Calculated properties

reaction Ru(hfac)2(CO)2* → Ru(hfac)2(CO)* + CO* on Ru(0001) precovered with 13.2 Al per nm², 1.59 nm² cell, hfac: hexafluoroacetylacetonate; r2SCAN+rVV10//rev-vdW-DF2 (remark: the same calculation in rev-vdW-DF2 missed its lab check on clean surfaces' barriers; the surface itself rearranges; the search may have missed a lower arrangement of the layer); saddle-point energy with respect to the gaseous reactant: -3.09 eV
cubic BAs [F-43m], N migration by the interstitial mechanism, path: the lowest for long-range travel, charge +1; DFT-r2SCAN (remark: not checked against measurements); activation energy for migration: 1.48 eV; pressure derivative of the migration barrier, dE_m/dP: -1.2 Å^3; dE_m/dε for in-plane biaxial strain, (001) plane (ε > 0 in tension, min. over orientations): -52 meV/%; dE_m/dε for in-plane biaxial strain, (001) plane (ε > 0 in tension, max. over orientations): 123 meV/%; minimum strain derivative of the migration barrier over orientations, uniaxial stress along [110] (tensile strain positive): -81 meV/%; highest change in migration barrier per unit tensile strain over all orientations, uniaxial stress along [110]: 66 meV/%
rutile TiO2 with 1 Mg for Ti and 2 Sb for Ti in 16 formula units, lowest arrangement found, stress-free, space group P1, the ideal rutile cell's axes a ≤ b; DFT-PBEsol (remark: the same calculation in r2SCAN+rVV10 missed its lab check; the rutile cell can't hold a distortion that may lower it; functionals disagree on whether it's polar; the cell is polar, so this may be a frozen ferroelectric's response; undoped rutile TiO2 comes out much too soft); frequency of the soft mode polarized along a: 76 cm⁻¹; soft-mode frequency along the b axis: 76 cm⁻¹; frequency of the soft mode polarized along c: 46 cm⁻¹; proportion of the ionic dielectric response along a arising from the soft phonon: 0.17; soft-mode fraction of the ionic dielectric tensor component ε_ion,bb: 0.22; fraction of the c-axis ionic permittivity due to the soft mode: 0.81
the gas-phase dissociative electron attachment e⁻ + Pt(OH)(dmap) → Pt(dmap)⁻ (rearranged) + OH, dmap: 1-dimethylamino-2-propoxo; B2GP-PLYP-D3(BJ)//ωB97X-D3(BJ) (remark: not checked against measurements); thermodynamic threshold (T = 0 K): 2.71 eV
amorphous gallium zinc oxide with an atomic Ga:Zn ratio of 1:1, Ga atom (bonded to 4 O; 2.71 Å from the defect) at interstitial H (charge -1; as H on metal; nearest metals Ga at 1.6 Å, Zn at 1.7 Å, Zn at 2.7 Å, Ga at 2.7 Å and Ga at 3.2 Å); DFT-r2SCAN (remark: not checked against measurements; a learned potential made the glass; usually not the lowest form at this charge; includes a lasting rearrangement of the glass; without the cell's charged background, about 0.2 eV higher per unit of positive charge; with the core hole its sign may differ); initial-state chemical shift of the Ga 1s binding energy from its mean in the defect-free film: -0.12 eV; initial-state contribution to the Ga 1s binding energy shift, referenced to the same atom with no defect present: -0.64 eV
ferroelectric orthorhombic hafnium oxide, Ti substitutional on Hf adjacent to H at an interstitial site, charge 0, spin 1/2, about C1 symmetry, nucleus: Hf with 7 O at 2.05 to 2.30 Å, 3.37 Å from the atom with the most spin; PBEsol on HSE06 geometries (remark: hardly checked against measurements for such a metal; the electron may be partly the host's own; the isotropic part lacks core polarization); isotropic component of the ¹⁷⁷Hf hyperfine tensor: 5.65 MHz; dipolar ¹⁷⁷Hf hyperfine coupling constant T (A∥ = a_iso + 2T): 0.22 MHz
β-Si3N4(0001) with 6.0 NH2 and 6.0 NH per nm², after 4.0 exchanges per nm² of NH2 for F, one impact of a neutral 25 eV Ar atom, incident along the normal, on a line that passes 1.43 Å from F 0.2 Å below the top and 1.64 Å from H 0.8 Å below the top, slab at 0 K, depths below the host's highest atom, negative above it; r2SCAN molecular dynamics (remark: one trajectory, not a mean); net potential-energy increase ΔE_p after 277.3 fs: 5.42 eV
Pt(PF3)4 on Pt(111); detailed balance with unit sticking on rev-vdW-DF2 (remark: this method missed its lab check on binding energies); log10 of the thermal desorption rate constant k_des in s⁻¹ at 200 °C: 11.9; log10 of the thermal desorption rate constant k_des in s⁻¹ at 300 °C: 12.8; log10 of the thermal desorption rate constant k_des in s⁻¹ at 400 °C: 13.4
α-cristobalite SiO2(101) with a single-silanol surface concentration of 4.9 × 10¹⁴ cm⁻², reaction O-SiH2(OH)* + H2O → O-SiH(OH)2* + H2 (co-reactant's ligand exchange; following O-H* + SiH2(NEt2)2 → O-SiH2(NEt2)* + HNEt2 and then O-SiH2(NEt2)* + H2O → O-SiH2(OH)* + HNEt2; the grafted Si is bonded to one O of the surface), in-plane supercell area of 1.63 nm²; r2SCAN+rVV10 (remark: charges from the smooth valence density); QTAIM charge on the reacting Si atom at the transition state: 3.03 e
alpha-germanium, substitutional N dopant adjacent to a Ge vacancy, at the measured lattice, charge 0, spin 1/2, about Cs symmetry, nucleus: Ge with 4 Ge at 2.44 to 2.48 Å, 5.86 Å from the atom with the most spin, mean of 2 alike; r2SCAN on HSE06 geometries (remark: probably depends on the cell's size; sensitive to the k-mesh; rough, as it's sensitive to the k-mesh; the isotropic part lacks core polarization); a_iso(⁷³Ge): -11.3 MHz; ⁷³Ge dipolar hyperfine constant T (A∥ = a_iso + 2T): -2.31 MHz
fluorinated w-ZnO(10-10), 11.9 F nm⁻², surface Zn atom (bonded to 3 F and O, and to F of the adsorbate; 1.2 Å below the adsorbate-free surface's top heavy atom) beside reacted NF3 (split into NO (with O from the slab, with no bond to the surface) and 3 × F (on Zn)), at a coverage of 0.75/nm²; HSE06 ΔSCF on r2SCAN+rVV10 geometries (remark: its lab check passed, but had no case like this; the surface is metastable, as it has a lower form; its calibration, in a metal, may not carry over; other products may be lower); E_B(Zn 2p3/2) (adsorbate-free surface E_vac = 0, calibrated to one experimental line): 1028.81 eV
cobalt disilicide [No. 225], one added atom of germanium, kick-out configuration on an Co site; DFT-r2SCAN; Bader charge on Ge: -0.70 e; Ge site moment, m(Ge): 0 μB; defect relaxation volume: 14.5 Å^3; closest Ge-Co contact: 2.40 angstrom; closest Ge-Si contact: 2.47 angstrom
V_O near the Si2N2O/Si(001) interface, 1.9 Å deep in the a-Si2N2O layer measured from interface 1, bonded to 2 Si; DFT-HSE06 (remark: one site in one model; a metastable level; this method missed its lab check); thermodynamic transition level ε(+2/+1) relative to the Si valence band maximum: 0.49 eV; (+2/+1) charge transition level below the CBM of Si: 0.64 eV; +2/+1 trap level above the valence band edge of amorphous Si2N2O: 2.06 eV; (+2/+1) charge transition level below the CBM of amorphous Si2N2O: 2.95 eV
SiF3(SiH2CH3) + H2O → SiH3(CH3) + SiF3(OH) (in water), undissociated species, c = 1 mol/L, pure H2O as implicit solvent only; DLPNO-CCSD(T)/CBS//B3LYP-D4 plus ωB97M-V/SMD solvation (remark: checked against only a few measurements); reaction free energy at 25 °C: -118.6 kJ mol⁻¹
single W adatom on Mo(110)-(2×1)-O with 0.5 ML of O in threefold hollow sites, with any surface reaction taken into account; DFT-PBEsol (remark: the same calculation in r2SCAN+rVV10 missed its lab check; it reacts with the surface, and a lower structure may well be missing); binding energy relative to the free atom (positive = bound): 6.67 eV
Ti interstitial in hydrogenated amorphous silicon carbonitride (a-SiCN:H, 21 at.% H), cell average, taking the minimum-energy configuration from each cell; PBEsol on r2SCAN geometries (remark: not checked against measurements; the glass is a bond-switching model; the guest binds to a flaw of the glass in some cells); charge-state transition level (+2/0) referenced to the VBM: 0.69 eV
bilayer of ZrSSe (S-Zr-Se from the bottom) in AbC BaC stacking, stacking listed bottom to top, anions in uppercase; optB86b-vdW (remark: not checked against measurements); electrostatic potential step Δφ across the slab (vacuum above minus below): -105.6 mV; interlayer shear mode of rigid layers: 14.9 cm⁻¹; interlayer breathing frequency ω_LB in the rigid-layer model: 35.2 cm⁻¹
4H-silicon carbide, Mo at an interstitial site, 4H polytype, charge +1, spin 1/2, about C3v symmetry, nucleus: Si with 4 C at 1.78 to 2.06 Å and 1 Mo at 2.19 Å, 2.19 Å from the atom with the most spin, mean of 3 alike; DFT-HSE06; Voronoi spin population of the atom: 0.016 electrons; l = 0 projected spin population in the atom's PAW sphere: -0.001 electrons; atomic p spin population ρ_p (PAW sphere): 0.001 electrons; d-orbital spin population in the atom's PAW sphere: 0.004 electrons
β2(2×4) reconstruction of otherwise bare InAs(001), reaction H* → H(g) (desorption of a radical) at a surface In atom at the trench's edge, with a bare neighbouring As atom, 2.96 nm² surface cell; HSE06-D3(BJ)//r2SCAN+rVV10 (remark: not checked against measurements); ΔE_des: 1.53 eV
rutile tin dioxide [No. 136], Ru substitutional on Sn, charge +1, spin 3/2, about D2h symmetry; r2SCAN on HSE06 geometries; integrated spin density summed over all O sites: 0.90 electrons; integrated spin density summed over all Ru sites: 2.06 electrons; integrated spin density summed over all Sn sites: 0.04 electrons
bilayer of GaSe-type Ga2SSe (S-Ga-Ga-Se from the bottom) on ZrS2 in AbC BaaB stacking, atomic planes listed from the bottom, A/B/C for anions, layers strained to share one in-plane unit cell; optB86b-vdW (remark: not checked against measurements); VB edge position relative to E_vac on the upper side: -5.972 eV; vacuum-aligned CBM (top-side vacuum reference): -5.211 eV
a-In–Ga–Zn–O with cation ratio In:Ga:Zn = 2:3:1, O atom (neighbours Ga at 1.99 Å (which has 5 O), Ga at 2.01 Å (6 O), In at 2.17 Å (5 O), In at 2.49 Å (6 O); 2.28 Å from the defect) at an O vacancy with one H 2.3 Å away (charge 0; as H on metal; the missing O was bonded to 2 In and 1 Ga; the metals nearest to the vacant site are Ga at 1.6 Å, In at 1.9 Å, In at 3.3 Å, In at 3.4 Å and Ga at 3.6 Å); DFT-r2SCAN (remark: not checked against measurements; a learned potential made the glass; this form is never the stable one in HSE06); isotropic hyperfine interaction constant of the ¹⁷O nucleus: -53.3 MHz; ¹⁷O hyperfine principal value (smallest in magnitude): -38.8 MHz; ¹⁷O hyperfine principal value (intermediate in magnitude): -39.1 MHz; largest-magnitude principal value of the ¹⁷O hyperfine tensor: -81.9 MHz
CCF3 on Rh(100); optB88-vdW//rev-vdW-DF2 (remark: the same calculation in rev-vdW-DF2 missed its lab check); formation energy taking CH4(g), HF(g) and H2(g) as reference states: 2.65 eV
amorphous In-Ga oxide (In:Ga = 2:1), Ga atom (neighbours O at 1.84, 1.86, 1.96 and 2.03 Å; H at 1.75 Å; nearest metal In at 2.97 Å; 1.75 Å from the defect) at an O vacancy holding one H (charge +1; as H on metal; the missing O was bonded to 2 In and 2 Ga; nearest metals Ga at 2.0 Å, In at 2.0 Å, In at 2.2 Å, Ga at 2.5 Å and Ga at 3.7 Å); HSE06 ΔSCF on r2SCAN geometries (remark: not checked against measurements; a learned potential made the glass; without the cell's charged background, about 0.2 eV higher per unit of positive charge); Ga 2p binding energy relative to the average for gallium in the defect-free film: -0.07 eV
gas-phase ligand exchange Cu(dmap)2 + Al(CH3)3 → Cu(dmap)(CH3) + Al(dmap)(CH3)2, dmap: 1-dimethylamino-2-propoxide; PBE0-D3(BJ)//ωB97X-D3(BJ) (remark: not checked against measurements); ΔH‡ (298 K, doublet path, vs. separated reactants): -59.1 kJ mol⁻¹
elementary step Si3H8* → SiH3SiH2* + SiH3* over the Si termination of TaSi2(10-12) covered by an additional 11.8 Si atoms per nm², in-plane cell area 1.53 nm²; rev-vdW-DF2; transition-state Si–Si bond length for the bond being broken: 2.59 angstrom; imaginary frequency of the transition state (magnitude, rigid slab): 156 cm⁻¹; Bader charge on the adsorbate in the transition state (net): 0.01 e; zero-point energy correction to the forward activation energy: -0.03 eV
rutile MgF2 [P42/mnm], interstitial W; DFT-HSE06 (remark: a lower state may be missing; spin-orbit coupling matters here, and is left out; less sure for a partly filled d or f shell; the host's gap may be too narrow; this method missed its lab check); charge-state transition level (+4/+3) referenced to the VBM: 2.45 eV; charge-state transition level (+4/+3) under the CBM: 7.01 eV; charge-state transition level (+1/0) referenced to the VBM: 7.51 eV; charge-state transition level (+1/0) under the CBM: 1.95 eV; charge-state transition level (0/-1) referenced to the VBM: 8.18 eV; charge-state transition level (0/-1) under the CBM: 1.29 eV
Cd-doped wurtzite ZnO with Cd on 8.33% of cation sites, (0001)-oriented film at +2% biaxial strain, single Zn44Cd4O48 special quasirandom structure, monodomain; DFT-PBEsol (remark: not checked against measurements; the gap is narrow, which makes responses unsure); piezoelectric tensor component e33: 1.58 C m⁻²; piezoelectric tensor component e31: -0.47 C m⁻²; piezoelectric tensor component e15: -0.43 C m⁻²; thin-film piezoelectric stress constant e31,f (clamped): -1.41 C m⁻²
La/Mo co-substituted Pca2₁ ZrO2 (La on 6.25% of cation sites, Mo on 3.12% of cation sites), zero stress, one Zr29La2MoO64 special quasirandom structure (SQS); r2SCAN+rVV10; mean interatomic distance from Mo to its bonded neighbors: 1.927 angstrom
gaseous V(NCO)4, name: tetrakis(isocyanato)vanadium; ωB97X-D3(BJ); zero-point energy: 1.460 eV
amorphous hydrogenated carbon (a-C:H) containing 36 at.% hydrogen (C96H54 model), reaction C=C + HCl → C(Cl)-CH of one molecule with one C=C bond, at one 1.34 Å bond picked for a low transition state, with the attacked C bonded to 3 C, and the double bond's other C to 1 H and 2 C at angles of 110° and 126° to the bond, with the molecule beside it, before it reacts; r2SCAN+rVV10 (remark: the glass is a bond-switching model); Bader charge on the attacked C atom: -0.17 e; Bader charge of the double bond's other C: 0.01 e; net atomic charge of the molecule's Cl from Bader analysis: -0.41 e; Bader charge on the transferred H atom: 0.34 e
amorphous gallium zinc oxide with an atomic Ga:Zn ratio of 5:1, O atom (bonded to 3 Ga; 2.96 Å from the defect) at an O vacancy (charge +2; the missing O was bonded to 3 Ga; nearest metals Ga at 1.9 Å, Ga at 2.6 Å, Ga at 2.8 Å, Ga at 3.0 Å and Ga at 3.0 Å); DFT-r2SCAN (remark: not checked against measurements; a learned potential made the glass; includes a lasting rearrangement of the glass; without the cell's charged background, about 0.2 eV higher per unit of positive charge; with the core hole its sign may differ); initial-state chemical shift of the O 1s binding energy from its mean in the defect-free film: 0.33 eV; initial-state contribution to the O 1s binding energy shift, referenced to the same atom with no defect present: -0.14 eV